Computed values

| compound | space group | system | functional | result |
|---|---|---|---|---|
| Lu2ZrS5 | C2/c | - | MPB, on r2SCAN+rVV10 with the gap of HSE06 | shortest wavelength at which a waveguide's dispersion is anomalous 809 nm |
| KCaVO4 | P21/c | - | HSE06 | volume 20 Å³/atom |
| La3Au3BiSb3 | C2 | - | strained cells' stresses (r2SCAN) | longitudinal modulus, as AMSET was given it 128 GPa |
| LiBaYSe3 | Cmcm | - | HSE06 | theoretical band gap 2.3 eV |
| Ta2WTc | Fm-3m | - | r2SCAN | shear modulus 116 GPa; Young's modulus 304 GPa |
| ordered AgInTe1.5S0.5 | C2 | - | r2SCAN+rVV10 | volume 31 Å³/atom |
| CaMgSi2As4 | I-4 | - | r2SCAN | electronic permittivity by r2SCAN 9.37 |
| Ba3V2S8 | I-43d | temperature: 300 | Boltzmann equation in r2SCAN | mean lattice thermal conductivity at 300 K by the Boltzmann equation in r2SCAN 0.37 W/(m K); lattice thermal conductivity in its worst direction at 300 K by the Boltzmann equation in r2SCAN 0.37 W/(m K); ratio of the best direction's lattice thermal conductivity to the worst's at 300 K by the Boltzmann equation in r2SCAN 1.00; mean width of the phonons, as a share of their frequency, in r2SCAN at 300 K 4.0 %; share of the lattice thermal conductivity that is tunnelling between modes in r2SCAN at 300 K 57 % |
| CaHf(BO3)2 | R-3 | - | HSE06 | theoretical least direct gap 6.99 eV |
| Sr2PtIn2As3 | P-6m2 | (0001) facet | r2SCAN | work function 4.5 eV |
| CaMgMn2O4 | Pmn2_1 | - | HSE06, on the structure from r2SCAN, of the electrons alone, at long wavelengths | refractive index 1.846; birefringence 0.035 |
| In9O8 | Fm-3m | - | r2SCAN | density 6.51 g/cm³; energy above competing phases 151 meV/atom; cohesive energy 3.90 eV/atom; states at Fermi level 0.49 per eV per atom |